First-principles data

[DFT (r2SCAN)] Cu2Mg10Zn13Te24 (space group Pm): average volume per atom = 29.8 Å³/atom
[MS2] CaIn3 (space group Pm-3m): average volume per atom = 25.3 Å³/atom
[r2SCAN+rVV10] KI3 (space group Cmcm): average volume per atom = 43.4 Å³/atom
[DFT (r2SCAN)] Si39C41 (space group Pm): average volume per atom = 10.2 Å³/atom
[DFT (r2SCAN)] Si3O6S (space group P1): average volume per atom = 15.5 Å³/atom
[r2SCAN+U] orthorhombic GdTiO3: average volume per atom = 11.9 Å³/atom
[r2SCAN+U] WSi2O6 (space group C2/c): average volume per atom = 12.0 Å³/atom
[DFT (r2SCAN)] Cu2MgGeSe4 (space group I-4): average volume per atom = 22.6 Å³/atom